We ran r²SCAN on Zn replacing Ga next to Te replacing P (Zn_Ga–Te_P) in zinc-blende gallium(III) phosphide in F-43m, cubic (defect charge of 0) and found that its average partial charge from Bader analysis of 3 phosphorus atoms 2.9 Å away from the defect center is -0.81 e, its average partial charge from Bader analysis of 3 gallium atoms 3.3 Å away from the defect center is 0.76 e, its average partial charge from Bader analysis of 5 gallium atoms 4.0 Å away from the defect center is 0.80 e and its average partial charge from Bader analysis of 3 gallium atoms 4.7 Å away from the defect center is 0.80 e.

When the band of the Si-O stretch of OH bonded to Hf and Si (one mode per cell) at the reacting site before the step O-HfI3* + H → O-HfI2* + HI (earlier: HfI4 binds at O-H and loses I as HI) on (101) surface of α-cristobalite SiO2 with 4.9 Q³ silanols/nm² (in-plane cell area of 1.6 nm²) is calculated with PBEsol (remark: not checked against measurements; less sure, as it couples to atoms that were held), the infrared band strength per cell for out-of-plane polarisation is 40 km/mol.

We ran r²SCAN-D4//ωB97X-D3(BJ) on the gas-phase dissociation YCl2(OtBu) → YCl2 + OtBu (remark: not checked against measurements) and found that its bond dissociation energy (BDE) at 0 K is 4.99 eV.

When the gas-phase abstraction Nb(CH3O)5 + CH3 → Nb(CH3O)4(HCHO) + CH4 is calculated with PW6B95-D3(BJ)//ωB97X-D3(BJ) (remark: the same calculation in ωB97M-V missed its lab check on activation energies), the activation enthalpy ΔH‡ at 298 K for the doublet pathway from isolated reactants is 26.5 kJ/mol.

When N on O's site next to Zr on La's site in hexagonal La2O3 in P-3m1 (charge -2, at a 6-fold site of O, Cs symmetry, atom: the defect's N, with 1 Zr, 5 La and 4 O as neighbours) is calculated with r²SCAN, the highest single-atom vibrational wavenumber with all other atoms frozen is 493 cm⁻¹, the Einstein-oscillator wavenumber ν̃_E for one atom vibrating along its second-stiffest axis in an otherwise rigid lattice is 347 cm⁻¹ and the Einstein wavenumber along the softest principal axis (all other atoms fixed) is 319 cm⁻¹.

We ran optB88-vdW//rev-vdW-DF2 on RuH2(PF3)4(ads) → RuH2(PF3)3(ads) + PF3(ads) on the Al-terminated (100) surface of RuAl at a CH3CH(CH2)CH3 precoverage of 1.9 nm⁻² (in-plane cell area 1.61 nm²) (remark: the same calculation in rev-vdW-DF2 missed its lab check on clean surfaces' barriers; any barrier to entering the layer is left out; further bonds break past the saddle) and found that its saddle-point energy with respect to the gaseous reactant is -0.70 eV.

We ran harmonic transition-state theory on RPBE//rev-vdW-DF2 on MoCl4* → MoCl3* + Cl* on Mo(321) precovered with 12.6 NH/nm² (in-plane cell area 1.11 nm²) (remark: any barrier to entering the layer is left out; may be too fast, as any rise to the separated fragments isn't counted) and found that its log10 of the unblocked reaction probability per gas-surface encounter at 300 °C (no blocking by the layer) is 0.0.

When an O atom (bonded to 2 Ga and 1 Zn; 3.02 Å from the defect) at interstitial H (charge -1; as a hydroxyl; nearest metals Zn at 2.4 Å, Ga at 2.5 Å, Ga at 2.6 Å, Zn at 2.6 Å and Ga at 2.9 Å) in gallium zinc oxide (amorphous, 1 Ga per 1 Zn) is calculated with r²SCAN (remark: such values missed their lab check; a learned potential made the glass; metals trap two of the electrons), the C_Q(¹⁷O) is 4.52 MHz and the quadrupole asymmetry parameter η is 0.16.

When the recoil ejection of ZrCl3 from the surface of (-111) surface of monoclinic ZrO2, originally clean, then Cl-substituted (O replaced by 2 Cl, 5.3 per nm²) (outward-normal kick to ZrCl3 (3× Zr-Cl surface bonds, Zr at −1.59 Å relative to the highest atom), 1.33 nm² cell area, 0 K, one trajectory, 2.031 eV recoil, fragment comprising the kicked atoms and ligands that remained bound to them, less any that dissociated) is calculated with r²SCAN molecular dynamics (remark: may be off, as the trajectory didn't conserve energy well), the Δz of the departing fragment at 38.04 fs is 0.50 Å, the Δz of the departing fragment at 98.04 fs is 1.01 Å, the Δz of the departing fragment at 257.04 fs is 1.50 Å and the Δz of the departing fragment at 410.03 fs is 2.01 Å.

When Pca2₁ Hf0.75Zr0.25O2 with 12.5% Sc on cation sites, compensated by vacancies on 3.12% of O sites (fully relaxed, single Hf21Zr7Sc4O62 SQS) is calculated with r²SCAN+rVV10, the cell volume per cation is 33.27 Å3 and the average polar anion displacement relative to the fluorite structure is 0.221 Å.

We ran r²SCAN+rVV10 on the reaction Al* + en(g) → Al(en)* (en = ethylenediamine) at a top Al atom (originally bonded to 6 F) on α-AlF3(01-12) at its sixfold site (1.92 nm² cell) (remark: not checked against measurements) and found that its reaction energy ΔE for taking up the ligand is -4.00 eV.

When the unimolecular decomposition LaCl2(NiPr2)⁻ → Cl + LaCl(NiPr2)⁻ in vacuum is calculated with ωB97M-V//ωB97X-D3(BJ) (remark: not checked against measurements), the dissociation energy (T = 0 K) is 5.46 eV.

We ran r²SCAN on an interfacial Ge dangling bond (Si₂Ge back-bonds) at SiO2 on unstrained Si0.25Ge0.75(001) (1.4 Å into the Si0.25Ge0.75 from interface 1, total charge 0, reaction: Ge• + NH3 → Ge-NH2 + H) (remark: one path at one site in one model; the released atom ends up bonded, not free; an end point may not be fully relaxed; the path dips below its start; the products have a lower arrangement; only H's modes are counted; not checked against measurements) and found that its ZPE correction to the forward barrier (H) is -0.235 eV, its ZPE correction to Ea,fwd with D in place of H is -0.167 eV, its zero-point vibrational energy correction to the reverse activation barrier, ordinary hydrogen (¹H) is -0.093 eV, its zero-point correction to the reverse barrier with deuterium is -0.066 eV, its reaction ZPE change, products minus reactants, with ¹H is -0.143 eV and its zero-point vibrational energy (ZPVE) correction to the energy of reaction, deuterium case is -0.101 eV.

When an extra Zr atom in amorphous W2C (relaxed from the largest voids, mean over sites) is calculated with r²SCAN (remark: not checked against measurements; a learned potential made the glass; an estimate, as the glass settled further at some sites), the insertion energy relative to bulk Zr is -0.26 eV.

We ran rev-vdW-DF2 on S-substituted hexagonal MoSi2(10-11) (one Mo site, 1.2 Å below the Si-terminated surface) (S moves off-site on relaxation) and found that its S z-coordinate relative to the top atoms of the clean slab (positive towards vacuum) is 0.78 Å, its off-centre displacement of the sulfur atom is 2.19 Å, its shortest S–Si distance is 2.18 Å, its Bader effective charge of S is -1.15 e and its maximal displacement magnitude among host atoms is 0.92 Å.

When the gas-phase dissociative ionization e⁻ + SeMePh → SePh + CH3⁺ + 2 e⁻ is calculated with CCSD(T)//ωB97X-D3(BJ) (remark: not checked against measurements), the thermodynamic threshold energy at 0 K is 12.33 eV.

We ran ωB97X-D3(BJ) on gaseous Zr(vinyl)(NMe2)3⁺ (doublet, rearranged, cation of: tris(dimethylamido)(vinyl)zirconium) and found that its net Hirshfeld charge on the Zr atom is 0.66 e and its Hirshfeld spin population ρ_spin(Zr) is 0.00.

When the reaction Rh(Cp)* → Rh(cyclo[CCHCHCHCH])* + H* on Rh(100) is calculated with RPBE//rev-vdW-DF2 (remark: this method puts whole depositions too far uphill; an adsorbate's ring lies on the surface, and has nearly left its metal), the surface reaction energy ΔE, each adsorbate in its own cell is 0.63 eV.

We ran G0W0@ωB97X-D3(BJ)//ωB97X-D3(BJ) on gaseous Zr(SiH3)Cl3 (name: trichloro(silyl)zirconium) (remark: not checked against measurements) and found that its electron binding energy of occupied level 7, numbered downward from the highest with degenerate levels taken together is 13.5 eV, its electron binding energy of occupied level 8, numbered downward from the highest with degenerate levels taken together is 13.8 eV, its electron binding energy of occupied level 9, numbered downward from the highest with degenerate levels taken together is 17.7 eV, its electron binding energy of occupied level 10, numbered downward from the highest with degenerate levels taken together is 24.8 eV and its electron binding energy of occupied level 11, numbered downward from the highest with degenerate levels taken together is 38.5 eV.

When a random atom in indium gallium oxide (amorphous, 1 In per 5 Ga) (in the absence of defects) is calculated with HSE06 ΔSCF on r²SCAN geometries (remark: not checked against measurements; a learned potential made the glass), the average O 1s chemical shift from the mean oxygen binding energy in the defect-free film (64 sites) is -0.02 eV, the shift in O 1s core-electron binding energy (ΔCEBE) from the O average of the film without defects, minimum of 64 sites is -0.88 eV, the O 1s BE shift vs. the defect-free film's O mean (highest of 64 sites) is 0.98 eV, the O 1s binding energy shift scatter (1σ, 64 sites) is 0.38 eV, the ΔEB(O 1s) relative to the O average in the defect-free film (mean of the 37 sites coordinated to 3 Ga) is 0.07 eV and the O 1s core-level binding energy shift relative to the O average in the defect-free film, averaged over the 21 sites bonded to 1 In and 2 Ga is -0.13 eV.

We ran HSE06 on an N atom (bonded to 1 H at 1.03 Å and 3 Si at 1.83 to 1.93 Å; 4.6 Å from the defect's centre; 4.7 Å into the amorphous Si2N2O from the other interface) at an O vacancy (charge +2; 2.8 Å into the amorphous Si2N2O from the interface) in a stack of Si2N2O/Si(001) stack (remark: one small model of the interface) and found that its ground-state intrinsic atomic orbital (IAO) charge on the nitrogen atom is -0.94 e.

When an O atom (bonded to 2 Si at 1.58 to 1.59 Å with an angle of 161°; 4.7 Å from the defect's centre; 4.9 Å into the amorphous SiO2 from the interface) at an O vacancy (charge 0; 2.0 Å into the amorphous SiO2 from the interface) in a stack of SiO2/4H-SiC(11-20) interface is calculated with PBEsol ΔSCF on HSE06 geometries (remark: atoms' shifts narrowly missed their lab check; one small model of the interface), the change in the same atom's O 1s binding energy on introducing the defect is 0.02 eV, the O 1s chemical shift due to initial-state effects, relative to the same atom in the defect-free system is 0.01 eV and the ΔEB^final(O 1s), screening term only, vs. the same atom without the defect is 0.01 eV.

When ZrO2:V,N (P21/c monoclinic) with 6.25% cation-site V and 3.12% anion-site N (fully relaxed, single Zr30V2O62N2 SQS) is calculated with r²SCAN+rVV10 (remark: not checked against measurements), the shortest lattice parameter of the pseudocubic cell is 5.127 Å, the intermediate edge length of the pseudocubic cell is 5.197 Å and the pseudocubic long-axis length is 5.298 Å.

We ran optB88-vdW on rev-vdW-DF2 geometries on an ordered monolayer of the phosphonic acid C8H19O3P (R-PO(OH)2 → RPO3H* + ½ H2, R = octyl) on bare WC(0001), ending in W (4.55 molecules per nm², 1 per cell) (remark: not checked against measurements; noisy by about 0.05 eV) and found that its work function of the bare surface is 5.07 eV.